Within DD-PBE0 on HSE06 geometries, the Zr$_{\mathrm{Hf}}$-Y$_{\mathrm{Hf}}$ associate in o-hafnium dioxide in Pca2$_1$, orthorhombic (charge 0, spin 1/2, about C1 symmetry, nucleus: Hf with 7 O at 2.08 to 2.21 Å, 2.13 Å from the atom with the most spin) (remark: the electron may be partly the host's own; the isotropic part lacks core polarization) is found to have an isotropic hyperfine coupling constant of ¹⁷⁷Hf of -15.9 MHz and a dipolar ¹⁷⁷Hf hyperfine coupling constant T (A∥ = a$_{iso}$ + 2T) of -0.52 MHz.